Calculated properties

According to SCAN+rVV10, As_O in alpha-BiFeO3 (1/18 substitution) (remark: doubtful: it includes the strain energy of another functional's geometry) has a substitution energy of 5.2 eV. At the r2SCAN+SOC level, an YRhAu2(100) slab (I-4m2, no. 119) (thickness t = 12.5 Å) (remark: doubtful: it includes the strain energy of another functional's geometry) shows a surface energy of 1.4 J/m². At the r2SCAN+SOC level, the (100) surface of CaPtCuGa2 (I-4m2) (6.2 Å film) (remark: doubtful: it includes the strain energy of another functional's geometry) shows a surface energy of 1.1 J/m². According to SevenNet-0+D3(BJ) (machine-learned potential), an ordered Mg0.5Hg0.5S(010) slab (Pmc2_1, no. 26) (thickness t = 14.0 Å) has a surface energy of 0.3 J/m². According to GAM, Ba2Pt5Ga4 (Fmmm, no. 69) has a density of states within about 0.4 eV of the Fermi level of 0.407 states/eV per atom. At the r2SCAN level, a Sr2CoCuP2(11-20) slab (P-6m2, no. 187) (thickness t = 5.9 Å) shows a mean distance to the nearest neighbour of 2.491 Å, a distance between the film's outermost nuclei of 4.230 Å and a shortest distance between two atoms of 2.206 Å. At the PET-OMat-S+D3(BJ) (machine-learned potential) level, Va_Zn (q = 0) (site 3 of 4) in ordered ZnSe0.25Te0.75 (P3m1, no. 156) (supercell size: 32 atoms, reference: pure elements) shows a defect formation energy of 1.8 eV. At the PBEsol level, TiFeIrIn (F-43m, no. 216) shows a lattice constant a of 6.145 Å. At the HISS+SOC level, the (010) surface of GaNbO4 (P2/c) (16.7 Å film) shows a calculated smallest direct gap of 5.345 eV. According to r2SCAN+D3(BJ), a sheet of VTe2 (R3m, no. 160) (4 layers thick) (remark: doubtful) has an ionization potential of 5.1 eV. According to MACE-MPA-0 (machine-learned potential), Zr2Ti2CrN5 (I4/mmm, no. 139) has an elastic constant C44 of 89.80 GPa, a Poisson's ratio (Hill average) of 0.297, a longitudinal speed of sound in a polycrystal of 8.105 km/s, a transverse speed of sound in a polycrystal of 4.359 km/s and an elastic Debye temperature of 657.4 K. At the HSE12 level, a Ca2AuBi(110) slab (Fm-3m, no. 225) (thickness t = 10.6 Å) shows a calculated smallest direct gap of 0.620 eV. At the r2SCAN+rVV10 level, H_i (q = 0) in SrBiBS4 (P-1, no. 2) (supercell size: 28 atoms, reference: pure elements) (remark: doubtful: it includes the strain energy of another functional's geometry) shows a defect formation energy of 1.5 eV. At the r2SCAN level, ScTi3Co16Au4 (P-43m) (remark: doubtful) shows a volume of 13 Å³ per atom. According to r2SCAN, V3C2Si (P63/mmc) has a lattice constant a of 2.922 Å and a lattice constant c of 16.96 Å. According to HSE06, a (100) film of ZrAu2 (thickness ~7 Å, Cu replacing the outermost Au atoms) (remark: doubtful) has a work function of 3.6 eV.